DFT results

[PBEsol on HSE06 geometries] sapphire (Al₂O₃), Ge_Al–Hᵢ complex, charge +1, spin 1/2, about C1 symmetry, nucleus: H with 1 O at 0.99 Å, part of the defect, 3.37 Å from the atom with the most spin (remark: this charge is never the stable one): isotropic hyperfine constant a of the ¹H nucleus = 35.9 MHz, ¹H dipolar hyperfine coupling T (A∥ = a_iso + 2T) = 2.42 MHz, N↑ − N↓ in the atom's Voronoi cell = 0.013 electrons
[r2SCAN+rVV10] one Rh atom on a free-standing 1H-MoSe₂ sheet with an isolated Mo vacancy, saddle-point geometry for through-sheet diffusion: vertical distance from the sheet midplane = 1.95 Å, Bader effective charge of Rh, positive for electron loss = 0.14 e, μ_Rh (Hirshfeld) = 0.40 μB, total spin moment of the cell = 3 μB, shortest Rh–Se interatomic distance = 2.28 Å, structural deformation energy of the sheet = 0.75 eV